compound, symmetry, case, functional, remark, result
Ba₃AlF₉, "Pnma, No. 62", Fᵢ, r²SCAN with HSE06 band edges, -, unpaired-electron count n_unp at a net charge of +1 0.00; unpaired-electron count n_unp at a net charge of 0 1; unpaired-electron count n_unp at a net charge of -1 0.00
Ba13Sn8Si6As22, I-42m, "As on Si's site, site 4d at 0 0.5 0.25", r²SCAN+rVV10 with HSE06 band edges, -, unpaired-electron count n_unp at a net charge of +1 0.00; unpaired-electron count n_unp at a net charge of 0 1; unpaired-electron count n_unp at a net charge of -1 0.00
stillwellite-type LaSiBO₅, "P3₁, No. 144", Be_B, r²SCAN with HSE06 band edges, -, unpaired-electron count n_unp at a net charge of +1 0.00; unpaired-electron count n_unp at a net charge of 0 1; unpaired-electron count n_unp at a net charge of -1 0.00
RuPSe, "P2₁/c, No. 14", Br_Se, r²SCAN with HSE06 band edges, -, unpaired-electron count n_unp at a net charge of +1 0.00; unpaired-electron count n_unp at a net charge of 0 1; unpaired-electron count n_unp at a net charge of -1 0.00
sodalite-type Mg₄P₆N₁₂S, -, N_S, r²SCAN with HSE06 band edges, -, unpaired-electron count n_unp at a net charge of 0 1; unpaired-electron count n_unp at a net charge of -1 0.00
HfW2O8, P213, "N on O's site, site 12b at 0.04 0.81 0.82", r²SCAN with HSE06 band edges, -, unpaired-electron count n_unp at a net charge of +3 0.00; unpaired-electron count n_unp at a net charge of +2 1; unpaired-electron count n_unp at a net charge of +1 0.00; unpaired-electron count n_unp at a net charge of 0 1; unpaired-electron count n_unp at a net charge of -1 0.00
Na₆MgS₄, "P6₃mc, No. 186", Li_Mg, r²SCAN with HSE06 band edges, -, unpaired-electron count n_unp at a net charge of +1 0.00; unpaired-electron count n_unp at a net charge of 0 1; unpaired-electron count n_unp at a net charge of -1 0.00
ZnPdF6, R-3, In on Zn's site, r²SCAN with HSE06 band edges, further charges may be stable, unpaired-electron count n_unp at a net charge of +1 0.00; unpaired-electron count n_unp at a net charge of 0 1